DFT results

At the DFT (r2SCAN) level, K migration by the vacancy mechanism in TiSi2 in Cmcm (on Si's site, paired with a vacancy of Si, axes a < c < b) (remark: not checked against measurements; activation energies built on it missed their lab check) shows a migration barrier (along [100]) of 2.09 eV, a upper bound on the migration barrier (within the (010) plane) of 2.13 eV, a upper bound on the migration barrier (in all three dimensions) of 3.49 eV and a top of the highest hop in which the guest moves (above the lowest guest-vacancy pair) of 2.09 eV. At the rev-vdW-DF2 level, 2L WSSe (SeWS–SWSe, AbA BcB stacking) (under a normal load of 1 GPa, stacking sequence read from the bottom, uppercase = anion) (remark: not checked against measurements; sensitive to the choice of valence shells) shows an interlayer spacing between the facing atomic planes of 2.898 Å. According to TASK, Zn on Al's site near the interface of amorphous Al2O3 on amorphous InGaZn4O7 (5.1 Å into the amorphous Al2O3 from interface 2, at a site bonded to 5 O) (remark: one site in one model; includes a wider rearrangement of the stack; involves a charge at which the stack's own anions bond to each other; not converged with the cell's size; the same calculation in HSE06 missed its lab check) has an effective correlation energy U (charge 0) of -0.92 eV. According to DFT (r2SCAN), a Ga atom (neighbours O at 1.81, 1.88 and 1.94 Å; H at 1.53 Å; nearest metal Ga at 3.04 Å; 1.53 Å from the defect) at an O vacancy holding two H (charge 0; as two H on metals; the missing O was bonded to 2 Ga; nearest metals Ga at 1.7 Å, Ga at 1.9 Å, Ga at 2.6 Å, In at 3.4 Å and In at 3.5 Å) in amorphous indium-gallium oxide (1:2 In:Ga) (remark: not checked against measurements; a learned potential made the glass; includes a lasting rearrangement of the glass; with the core hole its sign may differ) has an initial-state Ga 1s binding-energy shift (relative to its element's mean in the defect-free film) of 0.21 eV and an initial-state Ga 1s binding-energy shift (relative to the same atom without the defect) of 0.07 eV. At the DFT (r2SCAN) level, polar o-HfO2 co-doped on the cation sublattice with Ca (3.12%) and W (3.12%) (zero external stress, one Hf30CaWO64 SQS supercell, one domain, index 1 for the long axis and 3 for the polar axis, pointing along P relative to fluorite) (remark: not checked against measurements) shows a piezoelectric constant e33 of -1.37 C/m², a piezoelectric constant e31 of -2.29 C/m², a piezoelectric constant e32 of -1.56 C/m², a piezoelectric constant e15 of -0.35 C/m² and a piezoelectric constant e24 of 0.63 C/m². According to HSE06 on r2SCAN geometries, an O atom (bonded to 3 In and 1 Zn; to 3 In without the defect; 2.84 Å from the defect) at an O vacancy with one H 4.1 Å away (charge -1; as H on metal; the missing O was bonded to 3 In and 1 Ga; the metals nearest to the vacant site are In at 1.6 Å, In at 1.7 Å, In at 2.5 Å, In at 3.3 Å and In at 3.4 Å) in amorphous phase of In-Ga-Zn-O with 4:1:1 cation stoichiometry (remark: such values missed their lab check; a learned potential made the glass; it may ionize in a larger cell; metals trap two of the electrons, and in HSE06 such forms are almost never as stable as charge +1) has a quadrupole coupling C_Q of ¹⁷O of -2.14 MHz. At the r2SCAN+rVV10 level, a two-dimensional GeTe monolayer with the SnS-type lattice (nonpolar reference, at the polar phase's lattice) (remark: not checked against measurements; the gap closes, so it's sensitive to the k-mesh) shows an energy relative to the polar form of 117.62 meV per 4-atom cell. According to DFT (PBEsol), the band of the symmetric Si-C stretch of CH3 bonded to Si (mixed with the motion of the slab's own bonds; one mode per cell) at the reacting site after the step SiMe3(NMe2) → SiMe3* + NMe2* on clean α-quartz SiO2(0001), its surface capped by siloxane (Si-O-Si) bridges (1.4 nm² surface cell) (remark: such values missed their lab check in r2SCAN+rVV10; the product may have lower forms; less sure, as it couples to atoms that were held) has a harmonic wavenumber of 591 cm-1. At the r2SCAN ΔSCF level, a Hf atom (bonded to 4 O at 2.02 to 2.18 Å and 1 C at 2.34 Å; 1.8 Å from the defect's centre; 2.4 Å into the monoclinic HfO2(001) from the electrode's outer plane) at an O vacancy (2.1 Å into the monoclinic HfO2(001) from the electrode's outer plane) in a stack of monoclinic HfO2(001) sandwiched between TaC(001) electrodes (remark: atoms' shifts narrowly missed their lab check; one small model of the interface; the stack has a lower, rebuilt form; atoms move off their sites; a final state screened by an electron from the metal, up to 1 eV under the poorly screened one; the oxide's binding energies are probably too high) shows a difference of the Hf 4f binding energy from that of gaseous HfF4 (the solid's counted from the Fermi level, and the gas's from the vacuum level) of -9.05 eV. According to hybrid DFT (HSE06), Ru in an interstitial position (Ru_i) in gallium(III) nitride (GaN) (charge +1, spin 1/2, about Cs symmetry, nucleus: Ga with 4 N at 1.83 to 2.08 Å and 1 Ru at 2.28 Å, 2.28 Å from the atom with the most spin) (remark: this charge is never the stable one; the isotropic part lacks core polarization) has a principal ⁶⁹Ga hyperfine value (smallest in size) of -39.3 MHz, a principal ⁶⁹Ga hyperfine value (middle in size) of -41.4 MHz and a principal ⁶⁹Ga hyperfine value (largest in size) of -43.0 MHz. According to transition-state theory on r2SCAN+rVV10 with PBEsol's prefactor, a single Ru adatom at a square-microfacet (A-type) step on Ru(0001) with Co occupying every third site along its edge (remark: this method missed its lab check on barriers; functionals disagree on its spin; the added element's arrangement is assumed; the prefactor is assumed, and may be tenfold off) has a rate per path of descending the step by exchange (25 °C) of 88000 s⁻¹, a rate per path of descending the step by exchange (100 °C) of 3e+06 s⁻¹, a rate per path of descending the step by exchange (250 °C) of 1.6e+08 s⁻¹ and a rate per path of descending the step by exchange (400 °C) of 1.5e+09 s⁻¹. According to DFT (r2SCAN), Cl in an interstitial position (Cl_i) in Ti2AlC (titanium aluminum carbide) in No. 194 (most favorable position, Cl surrounded by 2 Ti and 3 Al atoms) has a Bader charge of Cl of -1.28 e and a Bader volume of Cl of 19.8 Å³.